[PET-OMat-S (machine-learned potential)] W5Si3 (I4/mcm), at 3 GPa: volume = 14.4 Å³ per atom
[HSE06 hybrid DFT] tetragonal Pt4CoNi (P4/nmm, tetragonal), +1.5% shear deformation between [110] and [001]: net moment = 0.74 μB per atom
[BEEF-vdW] TlIrS2 (P63/mmc): calculated band gap = 0.00 eV
[r2SCAN meta-GGA] tetragonal YZn2Ga2 (I4/mmm, tetragonal): density of states within about 0.2 eV of the Fermi level = 0.221 states/eV per atom
[r2SCAN+rVV10] rhombohedral ScInGaNiO6 (R3, rhombohedral): net moment = 0.10 μB per atom
[MACE-MPA-0 (machine-learned potential)] rhombohedral ordered Ba0.5Sr0.5Cd (R3m, rhombohedral): lowest optical phonon at the zone centre (negative if imaginary) = 56.79 cm⁻¹
[WC] monoclinic Cd2Hg4S3Se3 (Cm, monoclinic), (100) in-plane biaxial strain of -1.6%: energy relative to the unstrained cell = 1.609 meV/atom, mean in-plane stress, positive in tension = -0.592 GPa
[LAK] trigonal Nb3Co2RuSi3 (P3m1, trigonal): calculated band gap = 0.00 eV
[DFT (PBEsol)] cubic Ba2RuHgO6 (Fm-3m, cubic) (remark: without LO-TO splitting): top optical phonon = 731 cm⁻¹
[r2SCAN meta-GGA] monoclinic Ca2MgO2I2 (C2/m, monoclinic): volume = 23.1 Å³ per atom
[ωB97X] Cu3AgZn2Si2Te8 (C2), +1% biaxial strain in the (010) plane: onset of strong absorption (10 per μm) = 5.432 eV, reflectance at 589 nm = 16.56 %, refractive index at 589 nm = 2.372, extinction coefficient at 589 nm = 0.000, refractive index at 193 nm = 3.056, extinction coefficient at 193 nm = 0.968
[HSE06 hybrid DFT] trigonal ZrNb2Si2C5 (P3m1, trigonal), P3m1 ordering, 10% unlike pairs (remark: doubtful: it includes the strain energy of another functional's geometry): energy of formation = -0.04 eV per atom
[PET-MAD-S 1.6 (machine-learned potential)] hexagonal Al3Y3AgCuCd (P-6, hexagonal): lowest optical phonon at the zone centre (negative if imaginary) = 92.36 cm⁻¹
[HSE06 hybrid DFT] trigonal MgSnZn4O6 (P3, trigonal): calculated smallest direct gap = 3.003 eV
[optPBE-vdW] rhombohedral RbBiSTe (R3m, rhombohedral): mean electron mass = 0.17 electron masses
[r2SCAN+D3(BJ)] monoclinic C8H20Cl4Se2Sn (P2_1/c, monoclinic), pressurized to 1 GPa: calculated smallest direct gap = 3.077 eV